- germanium at the (11-22)[1-100] symmetric tilt grain boundary in hcp ruthenium, ground-state solute position, one solute per 0.95 nm² of boundary: r2SCAN nearest Ru neighbour distance from the Ge solute 2.52 Å, Bader charge on the Ge solute atom 0.18 e, Voronoi atomic volume of segregated Ge 14.1 Å3